Calculated properties

formula & functional & remark & activation barrier from the adsorbed reactant [eV] \\
\hline
elementary step CCHCHCCCHO* + * → CCHCHCCCO* + H* on Mo(111) & rev-vdW-DF2 & this method missed its lab check & 0.61 \\